{"formula": "Co7W", "sg": "#25", "case": "+1.5% biaxial strain in the (100) plane, other dimensions held", "xc": "DFT (PBE)", "magnetization M [Bohr magnetons per atom]": 1.1}
{"formula": "GdLuO3", "sg": "#156", "case": "on the lattice of LaGdO3", "xc": "HSE03", "magnetization M [Bohr magnetons per atom]": 1.4}
{"formula": "NiCdO2", "sg": "#156", "xc": "DFT-LDA", "magnetization M [Bohr magnetons per atom]": 0.5}
{"formula": "Ni9Pt2Mn", "sg": "#123", "xc": "WC", "magnetization M [Bohr magnetons per atom]": 0.8}